Computed values

KRh₂P₂ (No. 139), (100) surface plane, slab thickness = 7.8 Å by HSE06 hybrid DFT -> N(E) within ~0.2 eV of EF 0.540 states/eV per atom
RuNi₄Al₅ (No. 123) by HSE06 hybrid DFT -> N(E) within ~0.2 eV of EF 0.323 states/eV per atom